Calculated properties

| Compound | Case | Functional | Remark | Isotropic ⁶⁷Zn hyperfine coupling a [MHz] | Axial ⁶⁷Zn hyperfine coupling b (A∥ = a + 2b) [MHz] |
|---|---|---|---|---|---|
| α-aluminum(III) oxide | N dopant on an O site complexed with a Zn dopant on an Al site, charge +1, spin 1/2, about C1 symmetry, nucleus: Zn with 4 O at 1.84 to 2.01 Å and 1 N at 2.22 Å, part of the defect, 2.22 Å from the atom with the most spin | PBEsol on HSE06 geometries | this charge is never the stable one; the isotropic part lacks core polarization | -10.4 | -4.91 |